Simulation summary

* Ca$_3$Ga (space group Pnma), N$_{\mathrm{i}}$: r2SCAN (remark: in a cell of 16 atoms) binding energy of a single interstitial N atom 2.57 eV, effective volume of one added nitrogen atom -12.7 Å3
* Al4N5H3 (space group P3): r2SCAN G 38 GPa, Young's modulus 100 GPa
* Sc2SiSe (space group Cmcm), neutral Se vacancy, Se-rich: r2SCAN E$_f$ 4.37 eV
* HfGeO4 (space group I41/amd): G₀W₀@r²SCAN (with r²SCAN's spin-orbit coupling added) calculated direct bandgap E$_g$,dir (G0W0 with SOC) 6.96 eV, calculated E$_g$,dir − E$_g$ (G0W0+SOC) 0.00 eV
* CsLa$_2$YTe$_4$ (0001) surface (space group R-3m), same facet, different termination: r²SCAN+rVV10 surface energy per unit area 0.60 J/m2
* GdAgHg$_6$Cd$_4$Te$_4$Se$_8$ (3-10) surface (space group P1): r²SCAN+rVV10 surface energy per unit area 0.30 J/m2
* NaLi$_3$MoO$_5$ (space group P-1): r²SCAN+U G 41 GPa, Young's modulus 100 GPa
* zirconium thallium carbide MAX phase: r2SCAN V/N 18.6 Å³ per atom